First-principles data

Si-O bond breaking by HF(aq) in SiO2 modeled as a Si(OSiH3)F2-OSiH3 cluster (2 further explicit waters, etchant at 1 mol/L, associative path) was studied in ωB97M-V/SMD//B3LYP-D4 (remark: this method missed its lab check; rough, as its top isn't a saddle), where its overall free-energy barrier ΔG‡ (25 °C, largest climb from the reactants or any earlier minimum) equals 42.7 kJ/mol, its log10 of the pseudo-first-order Eyring rate constant per bond in s⁻¹ at 25 °C and 1 mol/L etchant equals 5.3 and its log10 k_Eyring (second order, per bond, k in L mol⁻¹ s⁻¹, dilute limit, 25 °C) equals 5.3.